amorphous InGaZnO$_4$ generated with a cooling rate of 3 K/ps, Ga atom (bonded to 4 O; 2.54 Å from the defect) at interstitial H (charge +1; as a hydroxyl; nearest metals Ga at 2.5 Å, Ga at 2.5 Å, In at 2.7 Å, In at 2.7 Å and In at 3.0 Å)
functional: r2SCAN
remark: such values missed their lab check; a learned potential made the glass
⁷¹Ga quadrupole coupling constant (C_Q): 21.5 MHz
electric field gradient asymmetry parameter: 0.73